CaV4O10 [#25] | r2SCAN+U | shear modulus: 35.8 GPa | elastic modulus: 89.8 GPa | ν: 0.26 | crystal density: 3.45 g/cm³ | bulk modulus (K): 41.9 GPa | universal anisotropy index A^U: 2.6
Fe2RhIr [#123] | DFT-r2SCAN | largest sphere-integrated spin magnetic moment: 3.39 μ_B | energy by which the best altermagnetic configuration is favored over the best non-altermagnetic one: -248 meV per magnetic atom